First-principles data

Formula  System  Method  Remark  Result
free-standing HfO₂ slab (parent phase: polar orthorhombic Pca21, orientation: (011), cation layers: 4)  spontaneous polarization along c, positive termination takes up 1 OH⁻ and negative termination 1 H⁺, both per 37 Å²  LDA on r²SCAN+rVV10 geometries  not checked against measurements; the bare film is only metastable  formation energy per pair of surface charges from the clean film and H₂O (negative when energetically favoured) -3.699 eV
vacuum-separated Hf₀.₅Zr₀.₅O₂ (100) slab containing 8 cation planes and constructed from the tetragonal structure (space group P42/nmc)  indices based on a 3.6 × 3.6 × 5.2 Å unit cell, layered Hf/Zr ordering, 3 adsorbed HCl per face, 37 Å² surface cell  PBEsol on r²SCAN+rVV10 geometries  not checked against measurements; the bare film is only metastable  E_ads per HCl on the clean slab (negative if exothermic) -1.546 eV
a free-standing (101) film of 8 cation layers cut from polar orthorhombic (Pca21) ZrO2  polar axis c, 1×2 cell, with 1 × (O²⁻ added on the positive face and O²⁻ taken off on the negative face) per 74 Å² cell  one-shot HSE06 on r²SCAN+rVV10 orbitals and geometries  not checked against measurements; the bare film is only metastable  reaction energy ΔEr for placing charges on the bare slab's two surfaces (per pair, exothermic if negative) -1.482 eV; Δ(E_vac − E_VBM) relative to the bare film (bulk VBM, mean of the two faces) -0.23 eV